Computed values

At the PET-OMAD-S+D3(BJ) (machine-learned potential) level, NaCaP [P-62m] shows a min. optical phonon freq. at Γ (imag. as negative) of 142.7 cm-1.